With hybrid DFT (HSE06), we obtain for rock-salt BaO [Fm-3m] (remark: or more) a smallest HSE06-calculated vertical energy difference between the electron band and the next band near the CB edge of 3 eV.